Calculated properties

compound	symmetry	method	theoretical band gap [eV]
AsAu₂	No. 71	HSEsol	0.00
BeTe₄Zn₃	No. 121	hybrid DFT (HSE06)	2.73